Simulation summary

Within revPBE+D3, Na2Be4(B2O5)(BO3)2 (P1, #1) is found to have a lattice constant a of 8.896 Å, a lattice constant b of 12.674 Å, a lattice constant c of 15.327 Å, a cell angle α of 89.95 degrees, a cell angle β of 90.00 degrees and a cell angle γ of 69.32 degrees. In experiments on ZrMo2 (Fd-3m), a = 7.596 Å (C15). C15 ZrMo2 (Fd-3m) was studied in LAK, where its lattice constant a equals 7.695 Å.